Calculated properties

Task: estimate the DFT-r2SCAN result for Si on Sb's site next to a vacancy of Sb in zinc-blende GaSb (space group F-43m) (charge +2, atom: Ga with 1 Si at 2.39 Å and 2 Sb at 2.64 Å, 2.4 Å from the defect).
Answer: ground-state q_Bader(Ga) 0.24 e and Ga Bader charge variation ΔQ with respect to the perfect lattice -0.07 e

Q: What does r2SCAN on r2SCAN+rVV10 geometries give for a surface Ga atom (bonded to 5 O; 1.8 Å below the adsorbate-free surface's top heavy atom) beside reacted SiH2Cl2 (split into SiH2 (on O) and 2 × Cl (on Ga)) on bare (010)-oriented β-Ga₂O₃ surface (coverage 0.73 per nm²) (remark: the surface is metastable, as it has a lower form; other products may be lower)?
A: The Bader atomic charge q(Ga) in the electronic ground state is 1.95 e and the net Bader charge of the core-ionized gallium atom, core-hole charge included is 2.33 e.

Task: estimate the DFT-r2SCAN result for gallium-site lithium complexed with nitrogen-site oxygen in GaN (charge -1).
Answer: average partial charge from Bader analysis of 2 gallium atoms 3.8 Å away from the defect center 1.61 e, average partial charge from Bader analysis of 2 nitrogen atoms 4.0 Å away from the defect center -1.62 e and average partial charge from Bader analysis of 2 gallium atoms 4.0 Å away from the defect center 1.61 e